Mn3Fe in Pm-3m
functional: PBEsol
formation energy per atom: 0.00 eV per atom

ordered LiTa0.5Nb0.5O3 in R3
functional: PBEsol
formation energy per atom: -2.76 eV per atom

baddeleyite-type NbNO
functional: LDA
remark: doubtful: it includes the strain energy of another functional's geometry
formation energy per atom: -2.17 eV per atom

CoAu in P4/mmm
functional: PET-OMat-S (machine-learned potential)
formation energy per atom: 0.25 eV per atom